When the O atom (of those within 4 Å) whose 1s level changes most at an O vacancy (charge +2) in amorphous Ga-Zn oxide (Ga:Zn = 1:2) is calculated with LAK with a full core hole on r2SCAN geometries (remark: such values missed their lab check; a learned potential made the glass; most sites include a lasting rearrangement of the glass), the onset energy of oxygen K-shell absorption (0.25 Mb crossing, 1 eV spectral broadening, calibrated with the measured ZnO peak, average of the 6 atoms with bonds to 1 Ga and 2 Zn) is 531.60 eV, the onset energy of oxygen K-shell absorption (0.25 Mb crossing, 1 eV spectral broadening, calibrated with the measured ZnO peak, average of the 10 atoms with bonds to 1 Ga and 3 Zn) is 532.07 eV, the centroid of the O K-edge X-ray absorption spectrum between 528 and 548 eV, broadened by 1 eV, aligned to the experimental peak of ZnO and averaged over 31 sites is 538.55 eV, the centre of gravity of the oxygen K-edge X-ray absorption from 528 to 548 eV, with 1 eV broadening and the energy scale set by the measured ZnO peak, smallest of 31 site values is 538.05 eV, the O K-edge absorption centroid (528–548 eV, 1 eV broadening, calibrated to the measured ZnO peak, maximum over 31 sites) is 539.02 eV and the 1σ spread of the O K-edge absorption centroid over 31 sites is 0.23 eV.

When an O atom (neighbours In at 2.13 Å (which has 6 O), In at 2.14 Å (6 O), In at 2.14 Å (6 O), In at 2.30 Å (6 O)) in amorphous In-Ga oxide (In:Ga = 3:1) (defect-free, quenched sample 5, 1 eV broadening, energy scale calibrated to ZnO's measured peak) is calculated with r2SCAN with a full core hole (remark: such values missed their lab check; a learned potential made the glass), the leading-edge position of the O K-edge XAS at σ_abs = 0.25 Mb is 531.65 eV, the center of mass of the O K-edge XAS spectrum between 528 and 548 eV is 538.30 eV, the O K-edge XAS peak position (1st of 2 peaks) is 533.1 eV and the O K-edge absorption peak energy (2nd of 2 peaks) is 538.6 eV.